First-principles data

harmonic transition-state theory on r2SCAN+rVV10//rev-vdW-DF2 gives CO2(ads) → CO(ads) + O(ads) on Mo(110) at an O precoverage of 6.2 nm⁻² (periodic surface cell of 1.12 square nanometres) (remark: the same calculation in rev-vdW-DF2 missed its lab check on clean surfaces' barriers; the layer rearranges into a higher form than its reference, and a lower one may exist; any barrier to entering the layer is left out) a log10 of the reactive sticking probability at 300 °C, assuming no blocking by the layer of 0.0.
r2SCAN+rVV10 on rescaled rev-vdW-DF2 geometries predicts that the Si-terminated IrSi(011) slab with Mg substituted at one Si site 2.7 Å below the surface (indexed with b < a < c) (remark: the same calculation in rev-vdW-DF2 missed its lab check on pure metals; reference state: a whole plane shifted sideways, so it may depend on the slab's size) has an E_seg (vs. equivalent site 4.5 Å deep, negative when this site is preferred) of -0.47 eV.
harmonic transition-state theory on optB88-vdW//rev-vdW-DF2 predicts that decomposition of adsorbed SiHN(CH3)2 to adsorbed N(CH3)2 and adsorbed SiH on Ni/Si-terminated NiSi(111) (remark: the same calculation in rev-vdW-DF2 missed its lab check on barriers) has a log10 of the forward rate constant in s⁻¹ at 200 °C of 11.4, a log10 of the forward rate constant in s⁻¹ at 300 °C of 11.8, a log10 of the forward rate constant in s⁻¹ at 400 °C of 12.0 and a log10 of the site-normalized backward rate constant in s⁻¹ at unit coverages, 300 °C of 6.4.
DFT (r2SCAN) predicts that an In atom (bonded to 6 O; 2.54 Å from the defect) at interstitial H (charge +1; as a hydroxyl; nearest metals Ga at 2.5 Å, In at 2.5 Å, In at 2.6 Å, Ga at 2.7 Å and In at 2.8 Å) in amorphous indium gallium zinc oxide with an atomic ratio of In:Ga:Zn = 4:2:3 (remark: such values missed their lab check, which had only other elements; a learned potential made the glass) has a ¹¹⁵In nuclear quadrupole coupling constant (C_Q) of -130 MHz and an asymmetry parameter η of the electric field gradient tensor of 0.85.